First-principles data

In4Ga2P3Sb3 [P1], neutral In vacancy (site 1 of 4), 36-atom cell by DFT-r2SCAN => mean outward shift of the defect site's first shell of neighbours -0.283 Å, largest shift of a host atom 0.537 Å
Si₇Ge₂Sn₅ [Cm], neutral vacant Ge site (Va_Ge) (next to 1 Si and 3 Sn), periodic cell with 42 atoms by DFT-r2SCAN => mean outward shift of the defect site's first shell of neighbours -0.411 Å, largest shift of a host atom 0.799 Å
CrTi₃C₂N₂ [P4mm], neutral vacant Cr site (Va_Cr), periodic cell with 32 atoms by DFT-r2SCAN => mean outward shift of the defect site's first shell of neighbours 0.090 Å, largest shift of a host atom 0.102 Å
ZrSSe [P2/m], neutral S antisite on the Se site (S_Se), periodic cell with 24 atoms by r2SCAN+D3(BJ) => mean outward shift of the defect site's first shell of neighbours -0.024 Å, largest shift of a host atom 0.025 Å
Rh2AgZn3 [Cmmm], neutral Ag vacancy, 24-atom cell by DFT-r2SCAN => mean outward shift of the defect site's first shell of neighbours -0.058 Å, largest shift of a host atom 0.245 Å
Ag₂InGaTe₄ [I4̄2m], neutral Ga antisite on the Ag site (Ga_Ag), periodic cell with 32 atoms by DFT-r2SCAN => mean outward shift of the defect site's first shell of neighbours -0.046 Å, largest shift of a host atom 0.079 Å
Fe₂CoNi₅ [Pbam], neutral vacant Ni site (Va_Ni) (site 3 of 3), periodic cell with 32 atoms by DFT-r2SCAN => mean outward shift of the defect site's first shell of neighbours -0.023 Å, largest shift of a host atom 0.070 Å
La₂Zn₂Al₃ [P2₁/m], neutral vacant La site (Va_La) (12-fold site), periodic cell with 28 atoms by DFT-r2SCAN => mean outward shift of the defect site's first shell of neighbours -0.038 Å, largest shift of a host atom 0.169 Å
Ti₄NbC₃N₂ [R3̄m], neutral C antisite on the N site (C_N), periodic cell with 40 atoms by DFT-r2SCAN => mean outward shift of the defect site's first shell of neighbours -0.010 Å, largest shift of a host atom 0.017 Å
Cd₄Sn₅GeO₁₆ [P1̄], neutral vacant Cd site (Va_Cd) (site 2 of 2), periodic cell with 26 atoms by DFT-HSE06 => mean outward shift of the defect site's first shell of neighbours 0.117 Å, largest shift of a host atom 0.493 Å
Hf3Ru4Fe [P4/mmm], neutral Hf-on-Ru antisite (9-fold site), 32-atom cell by DFT-PBEsol => mean outward shift of the defect site's first shell of neighbours 0.075 Å, largest shift of a host atom 0.096 Å
BaMg₂AgIn [I4mm], neutral vacant In site (Va_In), periodic cell with 45 atoms by DFT-r2SCAN => mean outward shift of the defect site's first shell of neighbours 0.058 Å, largest shift of a host atom 0.297 Å